Computed values

With r²SCAN, we obtain for rhombohedral Co2Ag2Cu3 (R3m) (at 9 GPa) a magnetic moment per atom of 0.52 μ_B/atom.